{"compound": "Al3AsSb2", "space_group": "#156", "method": "PET-MAD-S 1.6 (machine-learned potential)", "V/N [A^3/atom]": 27.3}
{"compound": "CsPbTlCl6", "space_group": "#149", "method": "LDA", "remark": "doubtful: it includes the strain energy of another functional's geometry", "E_form [eV per atom]": -1.29}
{"compound": "HfRu4Zn2Ge", "space_group": "P4/mmm", "method": "PBEsol", "mean density of states in a window of roughly ±0.2 eV centred on EF [states/eV per atom]": 0.967, "polycrystalline shear modulus in the Voigt-Reuss-Hill approximation [GPa]": 96.96, "Hill-averaged Young's modulus [GPa]": 253.6, "elastic modulus C11 [GPa]": 361.3, "elastic modulus C12 [GPa]": 119.2, "elastic modulus C13 [GPa]": 175.9}
{"compound": "V2Ni3Pd", "space_group": "#25", "method": "r2SCAN+rVV10", "remark": "doubtful: it includes the strain energy of another functional's geometry", "E_form [eV per atom]": -0.21}
{"compound": "AuGeSb", "space_group": "#156", "method": "PET-OMat-S (machine-learned potential)", "remark": "doubtful: it relaxed to a cell whose proportions differ from the given one's by over 8%; without LO-TO splitting", "highest Γ-point phonon frequency [cm^-1]": 134}
{"compound": "ordered In0.4Al0.6P", "space_group": "#119", "method": "LDA", "elastic modulus C13 [GPa]": 62.60, "elastic modulus C33 [GPa]": 116.7, "elastic modulus C44 [GPa]": 54.10, "polycrystalline Poisson's ratio ν (Hill average)": 0.280, "HV (empirical estimate) [GPa]": 6.338, "longitudinal sound speed in the polycrystalline material [km s⁻¹]": 6.231}
{"compound": "MgPb2S2Se", "space_group": "#139", "system": "at 8 GPa", "method": "PBEsol", "lattice parameter a [Å]": 3.946, "c lattice constant [Å]": 16.64, "mass per unit volume [g/cm³]": 7.457, "average nearest-neighbour interatomic distance [Å]": 2.645, "distance from magnesium to the closest atom in its first coordination shell [Å]": 2.487, "longest Mg–neighbour distance in the first coordination sphere [Å]": 2.790}
{"compound": "Ba3Sr3SSe3Te2", "space_group": "#8", "method": "GW (G0W0@HSE06)", "computed Eg [eV]": 3.01}
{"compound": "CaAuSb", "space_group": "#186", "system": "-2.4% uniaxial strain along [1-100]", "method": "revTPSS", "computed Eg [eV]": 0.00}
{"compound": "Rb2NaTlI4", "space_group": "#10", "method": "AK13", "effective mass of electrons [m₀]": 1.22}
{"compound": "CMo2", "space_group": "P-3m1", "system": "+0.75% biaxial strain in the (10-10) plane", "method": "PET-OMAD-S (machine-learned potential)", "remark": "without LO-TO splitting", "highest Γ-point phonon frequency [cm^-1]": 638}
{"compound": "MoVSe4", "space_group": "#187", "method": "SCAN", "net magnetization [Bohr magnetons per atom]": 0.17}
{"compound": "ordered In0.8Al0.2As", "space_group": "#44", "method": "PBEsol", "bulk modulus B0 [GPa]": 58}
{"compound": "NaLaRuH6", "space_group": "#216", "method": "EV93", "computed Eg (direct) [eV]": 2.780}
{"compound": "CsNbTeO6", "space_group": "#149", "method": "HSE06", "remark": "doubtful: it includes the strain energy of another functional's geometry", "E_form [eV per atom]": -1.91}
{"compound": "delta′-NbN", "space_group": "P63/mmc", "system": "-1.6% uniaxial strain along [0001]", "method": "r2SCAN", "ρ(300 K) [μΩ cm]": 15.9, "expt.": "unstrained NbN (phase not stated): resistivity = 78 μΩ cm"}